DFT results

| formula | symmetry | system | theory | remark | result |
|---|---|---|---|---|---|
| YCu2Ga2 | P4/nmm | (100) surface, 6.1 Å film | DFT (LDA) | - | work function 4.2 eV |
| LaCoGa6 | P4/mmm | Ga_La (q = 0) center, 32-atom cell, from the pure elements | DFT (r2SCAN) | doubtful: the cell's symmetry or starting geometry may have kept it from a lower structure | formation energy 4.2 eV |
| RbTl2F7 | Cmmm | (100) surface, 13.8 Å film | hybrid DFT (HSE06) | - | mean distance to the nearest neighbour 2.247 Å; distance between the film's outermost nuclei 13.11 Å; shortest distance between two atoms 2.059 Å |
| Pb3Se2Te (11-20) surface | P-3m1 | 8.8 Å film | vdW-DF3-opt2 | doubtful: it includes the strain energy of another functional's geometry | surface energy 0.4 J/m² |
| K2CuCoH6 | - | thin (11-20)-oriented layer, about 11 Å thick (on the ordered crystal's own axes) | hybrid DFT (HSE06) | - | calculated smallest direct gap 2.324 eV |
| Y2MnIr4Si3 | P-4m2 | neutral Ir vacancy (site 1 of 3), 30-atom cell | DFT-PBEsol | not the ground state | density of states within about 0.4 eV of the Fermi level 0.646 states/eV per atom; spin polarisation near the Fermi level -5.76 %; net spin moment of the cell 5.336 μB; largest spin moment on one atom 2.067 μB |
| CuAsO2 | P-1 | - | sX-LDA | - | calculated smallest direct gap 2.774 eV |
| Cd4Zn4S7Te | Pm | Li_Zn center (site 1 of 4), 1 in 8 | hybrid DFT (HSE06) | doubtful: it includes the strain energy of another functional's geometry | substitution energy 0.2 eV |
| HgIn4P4S | R3m | Se_S center, 1 in 4 | DFT-PBEsol | - | substitution energy 0.1 eV |
| Rb2MoWBr12 | R-3m | - | DFT-PBEsol | - | net magnetic moment 0.1 μB per atom |
| CrIr3 | Pm-3m | Ru substituting for Ir, 1 in 24 | PET-OMat-S (machine-learned potential) | - | substitution energy 0.3 eV |
| TiMnGaC | P6_3mc | - | MACE-MPA-0 (machine-learned potential) | - | volume 12 Å³ per atom |